DFT results

ordered Ga0.5Al0.5N in R3m, no. 160, ε_[11-20] = +0.75%, uniaxial by PBEsol (remark: without LO-TO splitting) => top zone-centre optical mode 705 cm-1